DFT results

| Compound | Space group | Case | Method | DOS within ~0.4 eV of EF [states/eV per atom] |
|---|---|---|---|---|
| TaNb2Mo5 | I4/mmm | neutral H interstitial, 32-atom cell | r2SCAN+D3(BJ)-ATM | 0.509 |